chlorine-terminated Si(001)-2×1 surface, reaction SiH4(g) + Cl* → SiH3* + HCl(g) (exchange with a surface group; the two bonds swap partners) at a surface Si atom, 2.36 nm² surface cell; transition-state theory on ωB97M-V//r2SCAN+rVV10 (remark: not checked against measurements; other bonds change too); log10 of the gas-surface reaction rate in s⁻¹ per free site at a reactant gas pressure of 1 Torr and 400 °C: -11.3; log10 of the gas-surface reaction rate in s⁻¹ per free site at a reactant gas pressure of 1 Torr and 600 °C: -8.0; log10 of the gas-surface reaction rate in s⁻¹ per free site at a reactant gas pressure of 1 Torr and 800 °C: -5.8; log10 of the gas-surface reaction rate in s⁻¹ per free site at a reactant gas pressure of 1 Torr and 1000 °C: -4.3
α-cristobalite SiO2(101) surface with 4.9 single silanol groups/nm², reaction O-H* + TiI4 → O-TiI3* + HI (first ligand exchange), 1.63 nm² supercell; transition-state theory on RPBE//r2SCAN+rVV10 (remark: r2SCAN+rVV10 missed its lab check on barriers); log10 of the pseudo-first-order rate constant (s⁻¹) for reaction of a free site with the gas at 1 Torr and 100 °C: -17.6; log10 of the pseudo-first-order rate constant (s⁻¹) for reaction of a free site with the gas at 1 Torr and 200 °C: -14.1; log10 of the pseudo-first-order rate constant (s⁻¹) for reaction of a free site with the gas at 1 Torr and 300 °C: -11.8; log10 of the pseudo-first-order rate constant (s⁻¹) for reaction of a free site with the gas at 1 Torr and 400 °C: -10.2
H-covered AlN(0001), reaction GeH4(g) + H* → GeH3* + H2(g) (exchange with a surface group; the molecule's H atom bonds to the surface group's H atom, and the rest of the molecule stays on the surface) at a surface Al atom, H on three top atoms in four, 1.00 nm² cell; transition-state theory on rev-vdW-DF2//r2SCAN+rVV10 (remark: not checked against measurements); log10 of the gas-surface reaction rate in s⁻¹ per free site at a reactant gas pressure of 1 Torr and 1100 °C: 2.9; log10 of the gas-surface reaction rate in s⁻¹ per free site at a reactant gas pressure of 1 Torr and 1350 °C: 3.0; log10 of the gas-surface reaction rate in s⁻¹ per free site at a reactant gas pressure of 1 Torr and 1600 °C: 3.1; log₁₀ of the first-order rate constant for reaction from the adsorbed state, in s⁻¹, at 1100 °C: 8.7; log₁₀ of the first-order rate constant for reaction from the adsorbed state, in s⁻¹, at 1350 °C: 9.2; log₁₀ of the first-order rate constant for reaction from the adsorbed state, in s⁻¹, at 1600 °C: 9.6
Si0.5Ge0.5(100)-(2×1), with one Cl on each dimer atom, etch step (*Ge)2(*SiCl)GeCl + HCl(g) → (*Ge)(*SiCl)GeCl2 + *GeH (HCl breaking the Ge-Ge back bond), at the Ge that starts bonded to Cl at 2.16, Ge at 2.44, Ge at 2.45 and Si at 2.47 Å, whose 2.45 Å bond breaks, 1.22 nm² cell; transition-state theory on rev-vdW-DF2//r2SCAN+rVV10 (remark: r2SCAN+rVV10 missed its lab check on barriers; a lower path may exist; one random arrangement of the alloy); log₁₀[r(1 Torr, 25 °C)/s⁻¹] for reaction from the gas phase (r per free site): -20.1; log₁₀[r(1 Torr, 250 °C)/s⁻¹] for reaction from the gas phase (r per free site): -10.3; log₁₀[r(1 Torr, 600 °C)/s⁻¹] for reaction from the gas phase (r per free site): -4.9; base-10 logarithm of the first-order rate constant in s⁻¹ for reaction of the adsorbed reactant at 25 °C: -13.7